Simulation summary

formula & space group & system & method & electron affinity (EA) [eV] \\
\hline
monoclinic ThTe$_2$I$_2$ & C2/m & sheet, 2-layer slab & DFT (PBEsol) & 4.3 \\
MgSiO3 & C2/m & (100) surface, 15.6 Å film & PBE+D3(BJ) & 3.4 \\